First-principles data

LiFe21O32 [#5] / r2SCAN+U / B0: 171 GPa
Mn4Tl3As4 [I4/mmm] / r2SCAN / maximum on-site magnetic moment: 3.84 μ_B / net magnetization: 0.00 T / modulus of the electron spin polarization P(EF): 0.00 % / min(E_non-FM) − EFM: -275 meV per magnetic atom
Ba2LaTi3H3O6 [#194] / r2SCAN / V/N: 12.9 Å³/atom
KSbTeSe [#14] / vdW-DF-cx / heat of formation: -0.57 eV atom⁻¹